Simulation summary

* FeAl2Cd4 [C2/m]: MACE-MPA-0 (machine-learned potential) formation enthalpy 0.12 eV atom⁻¹
* MgYPd5P2 [P4/mmm, No. 123]: LAK formation enthalpy -0.80 eV atom⁻¹
* RbK2SnSb3 [Cm, No. 8]: HSE06 (remark: doubtful: it includes the strain energy of another functional's geometry) formation enthalpy -0.42 eV atom⁻¹
* Ti2TaNbN4 [I4/mmm]: rev-vdW-DF2 (remark: doubtful: it includes the strain energy of another functional's geometry) formation enthalpy -1.63 eV atom⁻¹
* InAl4As2Sb3 [Cm, No. 8]: HSE06 formation enthalpy -0.37 eV atom⁻¹
* InSbSeTe2 [R-3m, No. 166]: r2SCAN+D3(BJ) formation enthalpy -0.32 eV atom⁻¹
* Sr2V2O7 [C2/m, No. 12]: mBEEF (remark: doubtful: it includes the strain energy of another functional's geometry) formation enthalpy -3.05 eV atom⁻¹
* MoReS4 [C2/m], sheet, 1 layer: GAM (remark: doubtful: it includes the strain energy of another functional's geometry) formation enthalpy -0.26 eV atom⁻¹
* RbBi2Br7 [P-1]: PBEsol formation enthalpy -1.10 eV atom⁻¹
* BaIrPtS6 [P312]: r2SCAN formation enthalpy -0.61 eV atom⁻¹
* Sr2SnI6 [C2/m, No. 12], nanosheet, 1-layer-thick film: r2SCAN+rVV10 (remark: doubtful: it includes the strain energy of another functional's geometry) formation enthalpy -1.66 eV atom⁻¹
* Pd2NiTe2 [Ibam, No. 72]: r2SCAN formation enthalpy -0.30 eV atom⁻¹